First-principles data

We ran DFT-LDA on Ga2Fe (space group #70) and found that its formation enthalpy is -0.21 eV per atom.

We ran DFT-LDA on PtCaBaO3 (space group #12) (remark: doubtful: it includes the strain energy of another functional's geometry) and found that its formation enthalpy is -2.38 eV per atom.

We ran GGA-PBEsol on RhNiMo2 (space group #25) and found that its formation enthalpy is -0.12 eV per atom.

When SnGe6Si (space group #160) is calculated with r²SCAN, the formation enthalpy is 0.05 eV per atom.